{"compound": "In₃Ga₂As₃Sb₂", "space_group": "Imm2", "system": "(100) surface, film 8.6 angstroms in thickness", "method": "HISS", "electron affinity (EA) [eV]": 3.72}
{"compound": "KTlI2", "space_group": "R-3m", "system": "(11-20) surface, 4.9 Å film", "method": "DFT-HSE06", "electron affinity (EA) [eV]": 1.77}
{"compound": "BaScAuS₃ (barium scandium gold sulfide)", "space_group": "P2₁/m", "system": "(010) surface, film 5.9 angstroms in thickness", "method": "DFT-HSE06", "electron affinity (EA) [eV]": 2.98}
{"compound": "Ba₂Cu₂Cd₂S₅ (barium copper cadmium sulfide)", "space_group": "C2/m", "system": "(100) surface, film 19.9 angstroms in thickness", "method": "DFT-r2SCAN", "electron affinity (EA) [eV]": 2.26}